HSE06 gives Lu incorporated on the Hf sublattice adjacent to F incorporated on the O sublattice ($\mathrm{Lu_{Hf}}$–$\mathrm{F_{O}}$) in monoclinic hafnium(IV) oxide (charge -1, spin 1/2, on the O site with 3 Hf at a mean 2.08 Å, about C1 symmetry, nucleus: Hf with 7 O at 2.07 to 2.25 Å, 3.2 Å from the atom with the most spin) (remark: hardly checked against measurements for such a metal; the orbital term is left out, and may be large; the isotropic part lacks core polarization) a principal component of A(¹⁷⁷Hf) with the smallest absolute value of -6.87 MHz, a ¹⁷⁷Hf A-tensor eigenvalue of intermediate magnitude of -23.7 MHz and a principal component of A(¹⁷⁷Hf) with the largest absolute value of -25.9 MHz.